indium gallium zinc oxide [P2/m, monoclinic], interstitial F atom (Fᵢ), Ga and Zn ordered in rows, charge 0, spin 1/2, about Cs symmetry, nucleus: O with 2 Ga at 1.81 to 2.00 Å, with the most spin by HSE06 -> site-projected net spin of p character (PAW sphere) 0.489 electrons
α-quartz SiO2(10-10) with 7.6 vicinal silanols per nm², etch step (*O)3Si(OH) + HF(g) + HF(g) → (*O)3SiF + HF(g) + H2O(g) (HF replacing OH, with a second HF as the proton's relay), 1.31 nm² cell by transition-state theory on RPBE//r2SCAN+rVV10 (remark: r2SCAN+rVV10 missed its lab check on barriers; the products lie above the transition state) -> log10 k (k in s⁻¹, reaction from the adsorbed state, 25 °C) -12.9, log10 k (k in s⁻¹, reaction from the adsorbed state, 250 °C) -2.2, log10 k (k in s⁻¹, reaction from the adsorbed state, 600 °C) 3.4